r²SCAN+rVV10 gives 121Sb Mössbauer spectroscopy of NaBa<sub>3</sub>SbS<sub>6</sub> (R-3c, #167) an antimony isomer shift referenced to InSb of 3.11 mm/s, a signed quadrupole coupling constant (QCC) of Sb of 0.15 mm/s, a zz component of the Sb electric-field-gradient tensor in its principal axis system of -0.34 ×10²¹ V/m² and a (V<sub>xx</sub> − V<sub>yy</sub>)/V<sub>zz</sub> at the Sb site of 0.00. DFT (r2SCAN) predicts that 121Sb Mössbauer spectroscopy of Pd<sub>2</sub>InSb (P2<sub>1</sub>/c, #14) has an antimony isomer shift referenced to InSb of -0.17 mm/s, a signed quadrupole coupling constant (QCC) of Sb of 4.10 mm/s, a zz component of the Sb electric-field-gradient tensor in its principal axis system of -9.36 ×10²¹ V/m² and a (V<sub>xx</sub> − V<sub>yy</sub>)/V<sub>zz</sub> at the Sb site of 0.36. r²SCAN+rVV10 predicts that 121Sb Mössbauer spectroscopy of Rb<sub>2</sub>CdGaSb<sub>2</sub> (Ibam, #72) has an antimony isomer shift referenced to InSb of 0.26 mm/s, a signed quadrupole coupling constant (QCC) of Sb of 4.40 mm/s, a zz component of the Sb electric-field-gradient tensor in its principal axis system of -10.0 ×10²¹ V/m² and a (V<sub>xx</sub> − V<sub>yy</sub>)/V<sub>zz</sub> at the Sb site of 0.49. DFT (r2SCAN) predicts that 121Sb Mössbauer spectroscopy of FeZnSb<sub>2</sub> (P-3m1, #164) has an antimony isomer shift referenced to InSb of -0.86 mm/s, a signed quadrupole coupling constant (QCC) of Sb of -2.40 mm/s, a zz component of the Sb electric-field-gradient tensor in its principal axis system of 5.48 ×10²¹ V/m² and a (V<sub>xx</sub> − V<sub>yy</sub>)/V<sub>zz</sub> at the Sb site of 0.07. r²SCAN+rVV10 predicts that 121Sb Mössbauer spectroscopy of Ra<sub>3</sub>Sb<sub>2</sub>S<sub>8</sub> (P-3m1, #164) has an antimony isomer shift referenced to InSb of 2.94 mm/s, a signed quadrupole coupling constant (QCC) of Sb of 0.20 mm/s, a zz component of the Sb electric-field-gradient tensor in its principal axis system of -0.45 ×10²¹ V/m² and a (V<sub>xx</sub> − V<sub>yy</sub>)/V<sub>zz</sub> at the Sb site of 0.00. DFT (r2SCAN) predicts that 121Sb Mössbauer spectroscopy of Sc<sub>5</sub>Si<sub>2</sub>Sb<sub>2</sub> (Cmce, #64) has an antimony isomer shift referenced to InSb of 1.30 mm/s, a signed quadrupole coupling constant (QCC) of Sb of 1.33 mm/s, a zz component of the Sb electric-field-gradient tensor in its principal axis system of -3.03 ×10²¹ V/m² and a (V<sub>xx</sub> − V<sub>yy</sub>)/V<sub>zz</sub> at the Sb site of 0.75. DFT (r2SCAN) predicts that 121Sb Mössbauer spectroscopy of Zn<sub>3</sub>Sb<sub>4</sub>O<sub>6</sub>F<sub>6</sub> (I-43m, #217) has an antimony isomer shift referenced to InSb of -4.64 mm/s, a signed quadrupole coupling constant (QCC) of Sb of 16.93 mm/s, a zz component of the Sb electric-field-gradient tensor in its principal axis system of -38.6 ×10²¹ V/m² and a (V<sub>xx</sub> − V<sub>yy</sub>)/V<sub>zz</sub> at the Sb site of 0.00. DFT (r2SCAN) gives 121Sb Mössbauer spectroscopy of ordered ScSb<sub>0.5</sub>P<sub>0.5</sub> (P6<sub>3</sub>/mmc, #194) an antimony isomer shift referenced to InSb of 1.06 mm/s, a signed quadrupole coupling constant (QCC) of Sb of 2.29 mm/s, a zz component of the Sb electric-field-gradient tensor in its principal axis system of -5.22 ×10²¹ V/m² and a (V<sub>xx</sub> − V<sub>yy</sub>)/V<sub>zz</sub> at the Sb site of 0.00.